HfTe4 in P4/mcc, tetragonal | PBEsol + spin-orbit coupling | superconducting temperature at other mu star (0.10) 0.00 K | superconducting temperature at other mu star (0.16) 0.00 K
Au2AgCu in P4/mmm, tetragonal | r2SCAN meta-GGA | superconducting temperature at other mu star (0.10) 0.00 K | superconducting temperature at other mu star (0.16) 0.00 K
La3Te2S in P-3m1 | PBEsol + spin-orbit coupling | superconducting temperature at other mu star (0.10) 0.31 K | superconducting temperature at other mu star (0.16) 0.00 K
Al3Pt2 in P-3m1, trigonal | PBEsol + spin-orbit coupling | superconducting temperature at other mu star (0.10) 0.00 K | superconducting temperature at other mu star (0.16) 0.00 K
Bi2ZnSr in I4/mmm, tetragonal | PBEsol + spin-orbit coupling | superconducting temperature at other mu star (0.10) 0.28 K | superconducting temperature at other mu star (0.16) 0.00 K
C49 TiSi2 in Cmcm | r2SCAN meta-GGA | superconducting temperature at other mu star (0.10) 0.00 K | superconducting temperature at other mu star (0.16) 0.00 K
Ni4ScAs2 in P42/mnm, tetragonal | r2SCAN meta-GGA | superconducting temperature at other mu star (0.10) 0.00 K | superconducting temperature at other mu star (0.16) 0.00 K
ZrI3 in P63/mcm, hexagonal | PBEsol + spin-orbit coupling | superconducting temperature at other mu star (0.10) 0.50 K | superconducting temperature at other mu star (0.16) 0.11 K
Hf in P63/mmc, hexagonal | r2SCAN meta-GGA | superconducting temperature at other mu star (0.10) 5.3 K | superconducting temperature at other mu star (0.16) 3.1 K
V6C5 in P3112 | DFT (PBEsol) | superconducting temperature at other mu star (0.10) 0.59 K | superconducting temperature at other mu star (0.16) 0.00 K
Cd2Au4Sr in I4/mmm, tetragonal | PBEsol + spin-orbit coupling | superconducting temperature at other mu star (0.10) 0.00 K | superconducting temperature at other mu star (0.16) 0.00 K
LaPdSi in I41md | r2SCAN meta-GGA | superconducting temperature at other mu star (0.10) 5.8 K | superconducting temperature at other mu star (0.16) 3.0 K